r²SCAN+rVV10 run on Mg₄TeSe₃ (R3m) finished: cell volume per atom = 27.8 Å³ per atom